pair of neutral Al and Ba atoms in vacuum, lowest electronic state found, spin-unrestricted / scalar-relativistic r2SCAN / N_α − N_β at R = 2 Å: 1 / N_α − N_β at R = 2.2 Å: 1 / N_α − N_β at R = 2.4 Å: 3 / N_α − N_β at R = 2.6 Å: 3
HfBr4 adsorbed on α-cristobalite SiO2(101) with 2.4 OSiMe3 and 2.4 OH per nm², coverage 0.61 per nm², intact / r2SCAN+rVV10 (remark: not checked against measurements; distant slab atoms move, so it may depend on the cell's size; one of several forms of this termination) / E_ads (negative for stable adsorption): -0.86 eV
pseudomorphic Al₀.₅Ga₀.₅N layer on a GaN(0001) substrate, Al atom (bonded to 4 N at 1.90 to 1.91 Å; 1.0 Å into the Al0.5Ga0.5N from the interface at the N face (000-1) of GaN) in a stack / HSE06 (remark: one small model of the interface; the alloy is an ordered stand-in) / IAO atomic charge of aluminum in the electronic ground state: 1.08 e
amorphous Ta2O5 with 4.7 OH per nm², carrying the product of O-H* + Ru(EtCp)2 → O-Ru(EtCp)* + EtCpH, reaction Ru(EtCp)* + H2 → RuH(EtCp)* + H* (with that H on an atom that held the fragment), 1.27 nm² cell, gas at 10 Pa / transition-state theory on optB88-vdW//r2SCAN+rVV10 (remark: not checked against measurements; one patch of a glass that a learned potential made; the adsorbed molecule has a nearly broken bond; the slab has a lower form) / Arrhenius parameter E_a for the rate constant from the adsorbed state at 250 °C: 1.20 eV / log k (base 10, k in s⁻¹) for the surface reaction from the adsorbed state at 250 °C: 1.4 / log10 of the site-normalized forward reaction rate in s⁻¹ at 250 °C, treating the reaction as irreversible: -6.0
clean (0001) face of Al₂O₃ in the alpha phase, surface Al atom (bonded to 3 O, and to F of the adsorbate; 0.3 Å above the adsorbate-free surface's top heavy atom) beside intact adsorbed SiF4, coverage 0.73 per nm² / r2SCAN ΔSCF on r2SCAN+rVV10 geometries (remark: its lab check passed, but had no case like this; partly dissociated, with a bond stretched by over 18%; its calibration, in a metal, may not carry over; a bond of the surface opens) / Al 2p3/2 core-electron binding energy (CEBE) from the adsorbate-free substrate's vacuum level on a scale anchored to one measured line: 79.02 eV
an extra Mg atom in amorphous Si2N2O, charge 0, mean over cells / HSE06 on r2SCAN geometries (remark: not checked against measurements; a learned potential made the glass; a lower path may be missing; the guest binds to a flaw of the glass in some cells) / activation barrier for moving 10 Å from the ground-state site: 3.24 eV
initially unpassivated iridium (111) surface with fluorine adsorbed to an areal density of 15.7 atoms/nm², 0.76 nm² cell / r2SCAN+rVV10 (remark: this method missed its lab check on level shifts) / φ: 8.90 eV / work function change relative to the unmodified surface: 3.25 eV
the reaction cyclo[CH(SiH)CHCHCHCH]* → (Cp)* + SiH* on Si-terminated IrSi(011) (axes b < a < c) / harmonic transition-state theory on optB88-vdW//rev-vdW-DF2 (remark: the same calculation in rev-vdW-DF2 missed its lab check on barriers; the saddle has no imaginary mode on a rigid slab) / log10 of the forward rate constant in s⁻¹ at 200 °C: 7.1 / log10 of the forward rate constant in s⁻¹ at 300 °C: 8.2 / log10 of the forward rate constant in s⁻¹ at 400 °C: 8.9 / log₁₀(k_−1/s⁻¹), reverse step, per site with θ = 1 for each reacting adsorbate, T = 300 °C: 10.4